Calculated properties

C13H14Cl2N2O2RuS [P-1, no. 2] was studied in r²SCAN+rVV10, where its conduction-band density-of-states effective mass equals 9.8 m_e, its effective conduction band density of states (300 K) equals 7.7e+20 cm⁻³, its energy of the next conduction band above the lowest one equals 0.01 eV, its m_dh* equals 18 m_e, its effective density of states in the valence band at 300 K equals 2e+21 cm⁻³ and its energy separation between the two highest valence bands equals 0.00 eV.